| crystal | case | theory | remark | result |
|---|---|---|---|---|
| gas-phase reaction Al(iPr-amd)(CH3)2 → Al(CH3)3 + CH3CH(CH3)NCNCH(CH3)CH3 | iPr-amd: N,N'-diisopropylacetamidinate | optB88-vdW//PBE0-D3(BJ) | the same calculation in ωB97M-V missed its lab check on main-group barriers; the saddle lies below the separated products; a bond opens before this saddle, over an unknown barrier | activation enthalpy at 298 K (one step) 222.4 kJ/mol |
| gas-phase reaction Al(C2H5)Cl2 → AlHCl2 + C2H4 | - | PBE0-D3(BJ) | the same calculation in ωB97M-V missed its lab check on main-group barriers | activation enthalpy at 298 K (one step) 148.1 kJ/mol; activation entropy at 298 K and 1 bar (one step) -20 J/(mol K) |
| vapor-phase conversion of GaF₃ and SiH₂Cl₂ into GaHF₂ and SiHCl₂F by exchange of ligands | - | PW6B95-D3(BJ)//ωB97X-D3(BJ) | not checked against measurements | activation enthalpy at 298 K (from separated reactants, singlet path) 0.3 kJ/mol |
| gas-phase reaction GeH3(OSiMe3) → GeH2 + SiMe3(OH) | - | ωB97M-V//PBE0-D3(BJ) | not checked against measurements | activation enthalpy at 298 K (one step) 242.8 kJ/mol; Gibbs energy of activation at 298 K and 1 bar (one step) 245 kJ/mol; Gibbs energy of activation at 500 K and 1 bar (one step) 245 kJ/mol; Gibbs energy of activation at 700 K and 1 bar (one step) 246 kJ/mol |
| the gas-phase reaction Hf(CH3)2Cp2 + Si(OH)(CH3)(OSiH3)2 → Hf(OSi(CH3)(OSiH3)2)(CH3)2Cp + CpH | second reactant: a molecular model of a silanol beside a methyl; surface modeled: a low-k organosilicate | ωB97M-V//ωB97X-D3(BJ) | not checked against measurements; part of the path wasn't followed, so the barrier may be higher | activation enthalpy at 298 K (from separated reactants, singlet path) 55.9 kJ/mol |
| gas-phase reaction AsH2(iPr) → AsH3 + propene | - | CCSD(T)//PBE0-D3(BJ) | not checked against measurements | activation enthalpy at 298 K (one step) 251.1 kJ/mol |
| gas-phase reaction SeH(OH) → Se + H2O | - | ωB97M-V//PBE0-D3(BJ) in PySCF | not checked against measurements; the products need a change of spin | activation enthalpy at 298 K (one step) 181.1 kJ/mol |
| gas-phase oxidative addition Ru(tmm)(CO)2 + SiH2Cl2 → Ru(SiH2Cl)(tmm)Cl(CO)2 | tmm: trimethylenemethane | ωB97M-V//ωB97X-D3(BJ) | this method missed its lab check on activation energies | activation enthalpy at 298 K (from separated reactants, singlet path) -19.1 kJ/mol |
| gas-phase reaction Ti(NHMe)(OMe)3 → TiH(OMe)3 + HN=CH2 | - | CCSD(T)//PBE0-D3(BJ) | not checked against measurements; the saddle lies below the separated products | activation enthalpy at 298 K (one step) 183.8 kJ/mol |
| gas-phase reaction MoCpMe(CO)3 + H2 → MoCpH(CO)3 + CH4 | - | ωB97M(2)//PBE0-D3(BJ) | not checked against measurements; oxidative addition wasn't searched | activation enthalpy at 298 K (one step, from separated reactants) 204.6 kJ/mol |
| gas-phase reaction Zr(NMe2)(OMe)3 → ZrH(OMe)3 + MeN=CH2 | - | r2SCAN-D4//PBE0-D3(BJ) | not checked against measurements; the saddle lies below the separated products | activation enthalpy at 298 K (one step) 162.5 kJ/mol |
| gas-phase reaction MoOF4 + SiH(OSiH3)3 → Mo(Si(OSiH3)3)(OH)F4 | second reactant: a molecular model of a hydride; surface modeled: silica | PBE0-D3(BJ)//ωB97X-D3(BJ) | not checked against measurements | activation enthalpy at 298 K (from separated reactants, singlet path) 205.0 kJ/mol |
| the gas-phase protolysis TiCpCl3 + CH3OH → Ti(CH3O)CpCl2 + HCl | - | PBE0-D3(BJ)//ωB97X-D3(BJ) | the same calculation in ωB97M-V missed its lab check on activation energies | activation enthalpy at 298 K (from separated reactants, singlet path) 28.1 kJ/mol |
| gas-phase reaction BeEt2 → BeHEt + C2H4 | - | ωB97M-V//PBE0-D3(BJ) | not checked against measurements | activation enthalpy at 298 K (one step) 134.0 kJ/mol; Gibbs energy of activation at 298 K and 1 bar (one step) 139 kJ/mol; Gibbs energy of activation at 500 K and 1 bar (one step) 142 kJ/mol; Gibbs energy of activation at 700 K and 1 bar (one step) 145 kJ/mol |
| gas-phase reaction CoCp(CO) + cyclo[NHSiH2NHSiH2] → CoH(cyclo[NSiH2NHSiH2])Cp(CO) | second reactant: a molecular model of a silazane ring of two Si; surface modeled: silicon nitride | PW6B95-D3(BJ)//ωB97X-D3(BJ) | not checked against measurements; a structure keeps a stray imaginary mode | activation enthalpy at 298 K (from separated reactants, singlet path) 85.8 kJ/mol |
| gas-phase reaction CH2CCHC(CH2)OH → CH2CCCCH2 + H2O | - | RPBE//PBE0-D3(BJ) | the same calculation in ωB97M-V missed its lab check on main-group barriers | activation enthalpy at 298 K (one step) 288.2 kJ/mol |